r2SCAN run on monoclinic GaAl7N8 (Cm), Pb_Al defect, chemically ordered alloy, 2a site, 4 N neighbors, mean bond length 1.90 Å finished: unpaired-spin count for q = +1 = 0.0, unpaired-spin count for q = 0 = 1, unpaired-spin count for q = -1 = 0.0, on-site magnetic moment of Pb in the 0 charge state, integrated over the PAW sphere = 0.15 μB
G0W0@ωB97X-D3(BJ)//ωB97X-D3(BJ) run on gaseous Co(SiCl3)(CO)3, name: tricarbonyl(trichlorosilyl)cobalt (remark: not checked against measurements) finished: E_B of occupied level 19 (numbered from the HOMO, degenerate levels grouped) = 19.8 eV, E_B of occupied level 20 (numbered from the HOMO, degenerate levels grouped) = 25.5 eV, E_B of occupied level 21 (numbered from the HOMO, degenerate levels grouped) = 26.4 eV, E_B of occupied level 22 (numbered from the HOMO, degenerate levels grouped) = 35.0 eV, E_B of occupied level 23 (numbered from the HOMO, degenerate levels grouped) = 35.7 eV